Simulation summary

| compound | symmetry | theory | plasma frequency [eV] | rms Fermi velocity [×10⁵ m/s] | resistivity times mean free path [×10⁻¹⁶ Ω m²] | lowest plasma frequency [eV] | highest plasma frequency [eV] | resistivity times mean free path along best axis [×10⁻¹⁶ Ω m²] |
|---|---|---|---|---|---|---|---|---|
| Mg-Pt-Zn compound MgPt<sub>5</sub>Zn<sub>2</sub> | I4/mmm, #139 | DFT-r2SCAN | 3.51 | 3.91 | 18.9 | 3.13 | 3.69 | 16.3 |
| Pr<sub>10</sub>C<sub>4</sub>Br<sub>15</sub> | P-1, #2 | r2SCAN+rVV10 | 0.96 | 3.01 | 161 | 0.12 | 1.64 | 55.8 |
| Ti5As3N | P63/mcm | DFT-r2SCAN | 2.27 | 1.93 | 20.2 | 1.87 | 2.91 | 13.7 |
| strontium magnesium silicide (SrMg<sub>6</sub>Si<sub>2</sub>) | P4/mmm, #123 | DFT-r2SCAN | 4.72 | 8.10 | 18.7 | 4.48 | 5.15 | 15.9 |
| calcium aluminum germanide (CaAl<sub>3</sub>Ge) | I4mm, #107 | DFT-r2SCAN | 5.47 | 6.91 | 12.5 | 4.46 | 5.91 | 11.5 |
| Mg-Mo-Pd compound Mg<sub>3</sub>MoPd<sub>12</sub> | P4/mmm, #123 | DFT-r2SCAN | 3.31 | 3.03 | 16.6 | 2.33 | 3.71 | 13.9 |
| Sc4CPSe2 | P2/m | DFT-r2SCAN | 3.44 | 5.56 | 23.7 | 2.90 | 3.78 | 20.8 |
| Nb4GaC2S | P-6m2 | DFT-r2SCAN | 4.51 | 5.72 | 14.7 | 1.90 | 5.35 | 10.6 |